Simulation summary

vdW-DF-C09 run on B8 AlP, Te dopant on a P site, 1/18 substitution (remark: doubtful: it includes the strain energy of another functional's geometry) finished: energy of substitution = 0.37 eV
rVV10 run on plumboselite (Pb3SeO5) (Cmc21), In substituting for Se, 1 in 4 finished: energy of substitution = 0.64 eV